gaseous CuS⁺, triplet, cation of: copper monosulfide by ωB97X-D3(BJ) → Cu–S interatomic distance 2.144 angstrom
a-InGaZnO4, Zn atom (neighbours O at 1.93, 2.02, 2.02 and 2.03 Å; nearest metal In at 2.94 Å; 2.39 Å from the defect) at an O vacancy (charge +2; the missing O was bonded to 2 Ga and 1 Zn; nearest metals Ga at 2.3 Å, Zn at 2.4 Å, Ga at 2.4 Å, Ga at 3.1 Å and In at 3.5 Å) by LAK on r²SCAN geometries (remark: such values missed their lab check; a learned potential made the glass) → C_Q(⁶⁷Zn) 37.4 MHz, asymmetry parameter η of the electric field gradient tensor 0.24
thermal atomic layer deposition of NiSi2 from sequential pulses of allyl(cyclopentadienyl)nickel(II) and SiH3CH3 on the Si-terminated NiSi2(111) surface, doses: 10 Pa for 2 s then 100 Pa for 10 s, with 5 s purges by a mean-field microkinetic model on rev-vdW-DF2 (worse than guessing on published processes) (remark: this model missed its lab check; growth from the precursor alone may be false; the model has no sink for the precursor's carbon, so any that stays limits growth; saturation is unsure, as dense layers rebuild the surface; self-limited growth, off the film's composition, with solid C favoured) → net per-cycle Ni growth at 300 °C 3.6 atoms/nm², net per-cycle Si growth at 300 °C 3.7 atoms/nm², net per-cycle Ni growth at 400 °C 6.7 atoms/nm², net per-cycle Si growth at 400 °C 8.5 atoms/nm²
bare W(110) slab, reaction [C5H7O2]* + Mo(C6H6)2 → [C5H7O2]Mo(C6H6)* + C6H6 at a full inhibitor layer of acetylacetone (enol) (bound by Hacac → C5H7O2* + ½ H2; 2.7 per nm²), 1.48 nm² cell by optB88-vdW//r²SCAN+rVV10 (remark: not checked against measurements; from a constrained structure, not a true saddle) → activation barrier from the adsorbed state 2.15 eV
H atom transfer from adsorbed CH2N to the Si-terminated NbSi2(10-12) surface, leaving HCN* by harmonic transition-state theory on rev-vdW-DF2 (remark: this method missed its lab check on barriers; the surface itself rearranges) → log10 of the forward rate constant in s⁻¹ at 200 °C 0.7, log10 of the forward rate constant in s⁻¹ at 300 °C 2.8, log10 of the forward rate constant in s⁻¹ at 400 °C 4.4
one Co atom on free-standing graphene with a single C vacancy, at 6% biaxial tension by RPBE on r²SCAN+rVV10 geometries (remark: the same calculation in r2SCAN+rVV10 missed its lab check) → binding energy at the most stable site, relative to the free atom (positive = bound) 7.66 eV, penetration transition-state energy vs. free atom -6.50 eV, energy at the most stable site relative to an adatom on the pristine sheet -6.61 eV, energy difference between the penetration transition state and an adatom on the pristine sheet, positive if the transition state is higher -5.44 eV
the reaction HI* → H* + I* on Si-terminated hexagonal MoSi2(10-11) by optB88-vdW//rev-vdW-DF2 (remark: not checked against measurements; the surface itself rearranges) → reaction energy E_rxn, non-interacting separate adsorbates -1.66 eV
Tl + Bi system (two neutral atoms in free space), lowest electronic state found, relative to the separate atoms by scalar-relativistic MP2 (remark: not checked against measurements; less sure, as one determinant describes the pair poorly) → interaction energy at a separation of 0.9 Å 701.3 eV
abstraction reaction BCl3 + SiCl3 → BCl2 + SiCl4 in the gas phase by ωB97M-V//ωB97X-D3(BJ) → ΔH_rxn at 298 K 40.8 kJ/mol, Gibbs free energy of reaction at 100 °C and 1 bar 43.7 kJ/mol, Gibbs free energy of reaction at 200 °C and 1 bar 44.5 kJ/mol, Gibbs free energy of reaction at 300 °C and 1 bar 45.3 kJ/mol, Gibbs free energy of reaction at 400 °C and 1 bar 46.1 kJ/mol
the aqueous cleavage of the Si-Si bond of SiH2(OH)-Si(SiH3)(GeH3)2 (a cluster model of SiGe) by OH⁻, 3 further explicit waters, etchant at 1 mol/L, direct path with no adduct by PBE0-D3(BJ)/SMD//B3LYP-D4 (remark: this method missed its lab check) → free energy of the pre-reaction complex with respect to the isolated reactants at 25 °C -14.1 kJ/mol, ΔG(TS1) vs. separated reactants (Si-O forms, Si-Si breaks, H transfer, 25 °C) 58.8 kJ/mol, ΔG of the intermediate vs. separated reactants (bond broken, new group bound to the center, 25 °C) -32.3 kJ/mol, TS2 free energy referenced to the free reactants (H-transfer step, T = 25 °C) -14.4 kJ/mol, product-complex free energy at 25 °C, referenced to the free reactants -71.9 kJ/mol
α-gallium mononitride, v_Ga-B_Ga associate, net spin 1 μB at charge +2 and 0 μB at charge +1, in a metastable form at charge +1 by r²SCAN (remark: the same atoms are lower as another defect; the spin is unsure; may be a broken-symmetry spin state; one charge would lose its carrier to a band; this method missed its lab check) → (+2/+1) CTL above the VBM 0.00 eV, (+2/+1) CTL below the CBM 2.37 eV
substitutional Ta at a site 4.5 Å below the Pd(111) surface by rev-vdW-DF2 → Ta height above the topmost atoms of the clean surface -4.48 angstrom, Ta offset from the lattice site 0.03 angstrom, shortest Ta–Pd distance 2.71 angstrom, Bader net atomic charge Q(Ta) 1.57 e, largest shift in a host atom's position 0.04 angstrom
2H-molybdenum(IV) selenide (No. 194), Cu_i by HSE (remark: a lower state may be missing; a less sure level; may be too deep; less sure for a partly filled d or f shell; this method missed its lab check) → (+1/0) CTL above the VBM 1.17 eV, (+1/0) CTL below the CBM 0.24 eV
aqueous [Cu(NH3)2]⁺, linear, singlet by ωB97M-V/SMD//B3LYP-D4 with no outer waters → HOMO energy -9.398 eV, orbital energy of the possibly diffuse LUMO 0.705 eV, gas-to-solution transfer energy (continuum solvent model) -248.5 kJ/mol, μ about the COM 0.02 D
tetragonal polymorph of HfO2 (P42/nmc) with 3.12% of its cation sites taken by La and 3.12% by Ta, stress-free, one quasi-random Hf30LaTaO64 cell by r²SCAN+rVV10 (remark: not checked against measurements; the tetragonal cell is distorted, and is tetragonal only on average) → mean electronic dielectric constant 4.77
Ni2Ta3Si (No. 227), r2SCAN structure by GGA-PBEsol → resistivity–mean free path product, constant-λ approximation 26.4 ×10⁻¹⁶ Ω m²
bare Ru(0001) slab, RuO4 adsorbed on a full inhibitor layer of thiophene (bound by thiophene → C4H4S*; 2.5 per nm²), 1.57 nm² cell, gas at 10 Pa by transition-state theory on rev-vdW-DF2//r²SCAN+rVV10 (remark: not checked against measurements; with estimated vibrations) → log10 of the equilibrium site occupancy (fraction of sites) by the intact molecule at 250 °C, neglecting reactions 0.0
tetragonal strontium titanium trioxide, v_Ti, charge -3, spin 1/2, about C1 symmetry, nucleus: Sr with 12 O at 2.60 to 3.05 Å, 3.05 Å from the atom with the most spin, mean of 2 alike by HSE (remark: this charge is never the stable one; some of the distortion may be the host's own; the isotropic part lacks core polarization) → ⁸⁷Sr Fermi contact constant a 0.82 MHz, axial hyperfine constant b(⁸⁷Sr) (with A∥ = a + 2b) -0.18 MHz
Cu-for-Al substitution at the CSL interface of Al3Sc(111) and WC-type TaN(0001) (Ta-terminated), one solute atom per 0.87 nm², matched at 1:4 surface cells, rotated by 0°, TaN strained by -1.6% and -1.6% by RPBE (remark: the same calculation in r2SCAN missed its lab check; an idealized interface, with no sites tried inside the TaN; the conductor would break within itself first) → Rice-Wang embrittlement energy per solute atom, signed negative for embrittlers and positive for cohesion enhancers, solute ending up on the Al3Sc fracture surface 0.18 eV
filled skutterudite SnCo4Sb12, r2SCAN structure by LAK → areal ballistic conductance for transport normal to the (001) plane 0.256 ×10¹⁵ S/m², areal ballistic conductance for transport normal to the (110) plane 0.280 ×10¹⁵ S/m², areal ballistic conductance for transport normal to the (111) plane 0.288 ×10¹⁵ S/m²
low quartz (silicon(IV) oxide), v_O-Ge_Si associate, charge -1, spin 1/2, about C1 symmetry, nucleus: O with 1 Si at 1.58 Å and 1 Ge at 1.84 Å, 1.84 Å from the atom with the most spin by HSE (remark: a lower, rearranged state exists) → p-orbital spin population in the atom's PAW sphere 0.015 electrons
CuAu-ordered GaAlAs2 (P-4m2), Ru on Ga's site, an ordered alloy by DD-RSH-CAM → highest stable charge q 1 e, minimum stable charge state -2 e
Ti + Co system (two neutral atoms in free space), lowest electronic state found, head-on collision, by centre-of-mass energy by scalar-relativistic CCSD(T) (remark: not checked against measurements; less sure, as one determinant describes the pair poorly) → turning-point distance for a collision energy of 1 eV 1.463 angstrom, turning-point distance for a collision energy of 3 eV 1.390 angstrom, turning-point distance for a collision energy of 10 eV 1.262 angstrom
rutile tin(IV) oxide (No. 136), Al_Sn, charge +1, spin 1, about C1 symmetry, nucleus: Sn with 6 O at 2.03 to 2.23 Å, 2.23 Å from the atom with the most spin by r²SCAN on HSE06 geometries (remark: the isotropic part lacks core polarization) → a_iso(¹¹⁹Sn) 62.6 MHz, anisotropic ¹¹⁹Sn hyperfine coupling constant b (A∥ = a + 2b) 2.78 MHz
sinoite (disilicon dinitride oxide), F_O-F_O associate, charge 0, C1 symmetry, atom: the defect's F with the shorter distance to its nearest Si, with 1 Si as neighbours by r²SCAN → largest eigenvalue of the on-site force-constant matrix (all other atoms held fixed) 16.3 eV/Å², on-site force constant along the intermediate principal axis (all other atoms fixed) 5.41 eV/Å², on-site force constant along the softest direction (all other atoms fixed) 3.04 eV/Å²
pristine RuAl(110), Cl atom (bonded to Al and 2 Ru of the surface) of adsorbed atomic Cl, coverage 1.00 per nm² by RPBE ΔSCF on r²SCAN+rVV10 geometries (remark: not checked against measurements) → chemical shift of the chlorine 2p3/2 binding energy relative to chlorine bonded to hydrogen in HCl vapour, corrected by adding the work function of the adsorbate-free surface -3.90 eV
polar orthorhombic (Pca21) HfO2 with Gd on 12.5% of the cation sites and compensating vacancies on 3.12% of the O sites, (111) film at -2% biaxial strain, one quasi-random Hf28Gd4O62 cell, single domain, axis 1 the long one and 3 along the polarization as counted from fluorite by r²SCAN+rVV10 (remark: not checked against measurements) → piezoelectric stress coefficient e33 -1.16 C m⁻², piezoelectric stress coefficient e31 -0.54 C m⁻², piezoelectric stress coefficient e32 -1.07 C m⁻², piezoelectric stress coefficient e15 0.13 C m⁻², piezoelectric stress coefficient e24 0.65 C m⁻²
antipolar orthorhombic (Pbca) ZrO2 with Ti on 6.25% of the cation sites, clamped to the polar phase's (001) plane at +1% biaxial strain, in its own lowest orientation, one quasi-random Zr30Ti2O64 cell by LDA (remark: not checked against measurements) → ΔE relative to the polar Pca2_1 film -13.2 meV per formula unit
process WOCl4(C2H4)(g) + e⁻ → WCl4(C2H4)(g) + O⁺(g) + 2e⁻ by r²SCAN-D4//ωB97X-D3(BJ) (remark: not checked against measurements; a ground state's spin is unsure) → thermochemical threshold at 0 K 19.59 eV
Sc + Mo system (two neutral atoms in free space), lowest electronic state found, head-on collision, by centre-of-mass energy by scalar-relativistic CCSD(T) (remark: not checked against measurements) → turning-point distance for a collision energy of 10 eV 1.463 angstrom, turning-point distance for a collision energy of 30 eV 1.271 angstrom, turning-point distance for a collision energy of 100 eV 1.025 angstrom, turning-point distance for a collision energy of 300 eV 0.804 angstrom, turning-point distance for a collision energy of 1000 eV 0.576 angstrom
tetragonal polymorph of ZrO2 (P42/nmc) with 6.25% of its cation sites taken by Y and 6.25% by Ta, clamped to the polar phase's (001) plane at -2% biaxial strain, in its own lowest orientation, one quasi-random Zr28Y2Ta2O64 cell by GGA-PBEsol (remark: the same calculation in r2SCAN+rVV10 missed its lab check) → direction-averaged clamped-strain static permittivity 52.9, out-of-plane static k value at fixed strain (4-fold axis perpendicular to the film plane) 25.0, smallest principal component of the clamped static dielectric tensor 24.2, intermediate principal component of the static permittivity tensor (clamped) 60.6, ε_max^S (static, largest principal value) 73.8
Ti in place of Al at the 180° domain wall on (11-20) in wurtzite AlN, the armchair inversion boundary, charge +1, one defect per 107 Å² of wall, wall moving held flat by HSE06 on r²SCAN+rVV10 geometries (remark: not checked against measurements; uncorrected for its images' field, which can attract the wall) → energy barrier for the domain wall to step through the defect in the easier direction 1.774 eV, energy barrier for the DW to step through the point defect, hard direction of motion 1.775 eV, overall energy barrier for the domain wall to pass the defect, easier direction 2.103 eV, overall migration barrier of the domain wall past the defect in the harder direction 2.103 eV